Simulation summary

bare W(110) versus amorphous Si3N4 with surface densities of 4.3 nm⁻² NH2 and 4.3 nm⁻² NH, initial uptake of Mo(CO)6 after the inhibitor trimethylamine (100 Pa; a layer with a one-molecule gap in each cell wherever it stays), precursor at 10 Pa
functional: transition-state theory on optB88-vdW//r2SCAN+rVV10 (no better than guessing on published processes)
remark: r2SCAN+rVV10 missed its lab check on sticking probabilities; first steps on ideal surfaces, not a film's selectivity; one patch of a glass that a learned potential made; the slab has a lower form; this approach missed its lab check on selectivity; uptake on W(110) may be too high
lg of the substrate-to-substrate uptake rate ratio, W(110) divided by Si3N4, T = 150 °C: 10.4
lg of the substrate-to-substrate uptake rate ratio, W(110) divided by Si3N4, T = 250 °C: 9.2
lg of the substrate-to-substrate uptake rate ratio, W(110) divided by Si3N4, T = 350 °C: 8.4